Calculated properties

According to DFT-PBEsol, Zn₂SO (P4/mmm) (remark: doubtful: the cell and its end members may not have kept one structure) has a ΔH_mix relative to ZnO (Fm3̄m) and ZnS (Fm3̄m) of 219.2 meV/atom.